- bare Cu(111), surface Cu atom (bonded to H and 9 Cu, and to Si of the adsorbate; 0.1 Å above the adsorbate-free surface's top heavy atom) beside reacted SiH2Br2 (split into BrH2Si (on Cu) and Br (on Cu)), coverage 1.14 per nm²: PBEsol ΔSCF on r2SCAN+rVV10 geometries (remark: its lab check passed, but had no case like this; other products may be lower) Cu 2p3/2 binding energy (referenced to the Fermi level, calibrated to one measured line) 933.04 eV, Cu 2p3/2 BE shift from the substrate signal 0.23 eV